First-principles data

When Ga-substituted tetragonal MoSi2(110) (one Mo site, 4.6 Å below the Mo/Si-terminated surface) is calculated with BEEF-vdW on rescaled rev-vdW-DF2 geometries (remark: the same calculation in rev-vdW-DF2 missed its lab check on pure metals), the substitutional impurity formation energy (μ_Ga set by gaseous GaH3 minus 3/2 H2, μ_Mo by bulk solid Mo) is 2.89 eV.